Compound  Symmetry  Functional  Energy of formation [eV per atom]
Ga10Si2O19  Cmc21  HSE06 hybrid DFT  -2.1
CsLuCdTe3  Cmcm  r²SCAN+rVV10  -1.2
ZrGeTe4  Cmc2_1  rev-vdW-DF2  -0.5
BaGa4O7 (barium gallium oxide)  C2/c  r2SCAN meta-GGA  -2.3
Cu2ZnSiTe2S2  C2  r2SCAN meta-GGA  -0.4
LuY3Bi8Ta4O28  P2/m  r²SCANh  -2.5
Mn-Pd-Ga-Al compound Mn3Pd9Ga3Al  P4/mmm  r2SCAN meta-GGA  -0.6
Y5Pt2O12 (yttrium platinum oxide)  C2/m  r2SCAN meta-GGA  -2.8